DFT results

Calculations on Mg2ScS3 (P63/mmc) with r2SCAN+rVV10 yield a density of 2.98 g/cc, a ΔE vs. competing phases of 40 meV atom⁻¹, a cohesion energy of 4.66 eV/atom and a DOS at EF of 0.19 per eV per atom.
In experiments on LiBO2 (P21/c), the formation enthalpy is -1019.2 kJ/mol, or -2.6409 eV/atom (298.15 K). With DFT (r2SCAN), we obtain for LiBO2 (lithium metaborate) (P-4m2) a ΔHf of -2.4 eV/atom.